Calculated properties

compound, system, functional, remark, result
AlN (0001) face with adsorbed fluorine (F/top-layer Al atomic ratio = 0.75), "Al atom (bonded to 3 C, and to F of the surface) of intact adsorbed AlMe3, adsorbed at a surface density of 1.00 × 10¹⁴ per cm²", HSE06 ΔSCF on r2SCAN+rVV10 geometries, "its lab check passed, but had no case like this; the slab has an unscreened polarization field; the slab's own field lowers the top's lines by roughly 0.55 eV against the substrate's; a bond of the surface opens", Al 2p3/2 chemical shift referenced to the substrate's own Al 2p3/2 line 0.77 eV
clean wurtzite ZnO(10-10), "Al atom (in C2H6Al; bonded to 2 C, and to 2 O of the surface) of the adsorbed product of the step AlMe3 → AlMe2* + Me*, adsorbed at a surface density of 0.75 × 10¹⁴ per cm²", r2SCAN ΔSCF on r2SCAN+rVV10 geometries, not checked against measurements; the product may have lower forms, "binding-energy shift ΔEB of the Al 2p3/2 level relative to Al with 3 C neighbors in gaseous Me3Al -0.74 eV; initial-state term of the Al 2p3/2 BE shift, ref. Al bonded to 3 C in gaseous AlMe3 0.75 eV; ΔEFS, final-state Al 2p3/2 shift relative to Al with 3 C neighbours in free trimethylaluminium -1.49 eV"
amorphous HfO2 surface with OH at an areal density of 6.7 nm⁻², "Al atom (in AlCl2; bonded to 2 Cl, and to 2 O of the surface) of the adsorbed product of the step O-H* + AlCl3 → O-AlCl2* + HCl, adsorbed at a surface density of 0.84 × 10¹⁴ per cm²", PBEsol ΔSCF on r2SCAN+rVV10 geometries, "not checked against measurements; one small patch, and a learned potential made the glass; the product may have lower forms", Al 2p3/2 binding energy shift relative to Al bonded to 3 Cl in gas-phase AlCl3 -3.84 eV
pristine palladium (111) substrate, "Al atom (in C2H5Al; bonded to C, and to 3 Pd of the surface) of reacted AlEt3 (split into C2H5Al (on Pd) and 2 × C2H5 (on Pd)), adsorbed at a surface density of 0.95 × 10¹⁴ per cm²", r2SCAN ΔSCF on r2SCAN+rVV10 geometries, not checked against measurements; other products may be lower, "core-level Al 2p3/2 binding-energy shift (relative to Al bonded to 3 C in gaseous AlEt3, after adding the adsorbate-free surface's work function) -1.41 eV; initial-state part of the Al 2p3/2 shift (relative to Al bonded to 3 C in gaseous AlEt3, after adding the adsorbate-free surface's work function) 1.73 eV; final-state (screening) part of the Al 2p3/2 shift (relative to Al bonded to 3 C in gaseous AlEt3, after adding the adsorbate-free surface's work function) -3.14 eV"
bare GaN(10-10), "Al atom (in CH3Al; bonded to C, and to 2 N and Ga of the surface) of reacted AlMe3 (split into CH3Al (on Ga and N) and 2 × CH3 (on Ga)), coverage 1.01 per nm²", PBEsol ΔSCF on r2SCAN+rVV10 geometries, not checked against measurements; other products may be lower, binding-energy shift ΔEB of the Al 2p3/2 level relative to Al with 3 C neighbors in gaseous Me3Al -0.20 eV